formula, space group, case, theory, formation energy [eV]
Al2 Se4 Te1, "I4/m, No. 87", "neutral Se-on-Te antisite (Se_Te), 28-atom cell, from the pure elements", MACE-MPA-0+D3(BJ) (machine-learned potential), 0.33
Hf4 O1, "R-3, No. 148", "neutral N interstitial (N_i), 30-atom cell, O-rich", SevenNet-0 (machine-learned potential), -3.38